Simulation summary

W5MnIr6 (Immm) | DFT-r2SCAN | N_5d(EF) of W in states/(eV·W atom): 0.48 | N_3d(EF) of Mn in states/(eV·Mn atom): 0.49 | N_5d(EF) of Ir in states/(eV·Ir atom): 0.28
Cu4Zn (C2/m) | DFT-r2SCAN | imaginary part of the interband dielectric function at 0.5 eV: 29 | imaginary part of the interband dielectric function at 0.75 eV: 8.1 | imaginary part of the interband dielectric function at 1 eV: 3.7 | imaginary part of the interband dielectric function at 1.25 eV: 2.2 | imaginary part of the interband dielectric function at 1.5 eV: 1.5 | imaginary part of the interband dielectric function at 2 eV: 3.0
Zr4Ni2N (Fd-3m) | DFT-r2SCAN | absorption cross section per particle volume (C_abs/V) for a small sphere immersed in water, 400 to 700 nm: 12 μm²/μm³ | absorption cross section per particle volume (C_abs/V) for a small sphere immersed in water, 700 to 1350 nm: 5.6 μm²/μm³
Nb3Mn8Ga (R3m) | DFT-r2SCAN | atomic volume: 14.3 Å³/atom
ZrPd9Ag2 (P4/mmm) | DFT-r2SCAN | modulus of rigidity: 52.5 GPa | Young's modulus of elasticity: 142 GPa | transverse contraction ratio: 0.36 | mass density: 11.2 g/cm^3 | incompressibility K: 164 GPa | universal elastic anisotropy (AU): 1.4
La2MgCu4Si3 (P-4m2) | DFT-r2SCAN | mean imaginary dielectric constant ε₂ due to interband transitions at wavelengths of 800 to 2500 nm: 28
ScRu2Ge2 (I4/mmm) | DFT-r2SCAN | average Sc Bader charge: 1.68 e | average Ru Bader charge: -0.69 e | average Ge Bader charge: -0.15 e
ordered Ca2Mg0.5Zn0.5 (P4/mmm) | DFT-r2SCAN | computed band gap Eg: 0.00 eV